First-principles data

| compound | case | functional | remark | hafnium 4f7/2 ionisation energy referred to the adsorbate-free surface's vacuum level after calibration against a single measured line [eV] |
|---|---|---|---|---|
| surface-hydroxylated m-HfO2(-111) (2.3 OH_t and 2.3 OH_br per nm²) | Hf atom (in C4H11HfN2; bonded to 2 N and C, and to 2 O of the surface) of the adsorbed product of the step O-Hf(NMe2)3* → O-Hf(NMe2)(NMeCH2)* + HNMe2 (earlier: Hf(NMe2)4 binds at O-H and loses NMe2 as HNMe2), adsorbed at an areal density of 0.76/nm² | PBEsol ΔSCF on r2SCAN+rVV10 geometries | its lab check passed, but had no case like this; its calibration, in a metal, may not carry over; the product may have lower forms; less sure for a transition metal in a compound | 20.21 |
| SiO2(101) (α-cristobalite, single SiOH: 4.9 nm⁻²) | Hf atom (in HHfI2S; bonded to S and 2 I, and to 2 O of the surface) of the adsorbed product of the step O-HfI3* + H2S → O-HfI2(SH)* + HI (earlier: HfI4 binds at O-H and loses I as HI), adsorbed at an areal density of 0.61/nm² | HSE06 ΔSCF on r2SCAN+rVV10 geometries | its lab check passed, but had no case like this; its calibration, in a metal, may not carry over; the product may have lower forms; less sure for a transition metal in a compound | 22.77 |